At the r²SCAN-D4//ωB97X-D3(BJ) level, the gas-phase ion-pair formation e⁻ + GeMeF2 → GeF2⁻ + CH3⁺ + e⁻ (remark: not checked against measurements) shows an E_th (thermochemical, 0 K) of 10.31 eV.

According to B3LYP-D4/C-PCM with no outer waters, the aqueous [MnCl(H2O)5]⁺ ion (octahedrally coordinated, sextet spin state) has a Mn–Cl bond length of 2.417 Å, a distance from Mn to the nearest coordinated water oxygen of 2.240 Å and a largest Mn–O_w bond distance of 2.262 Å.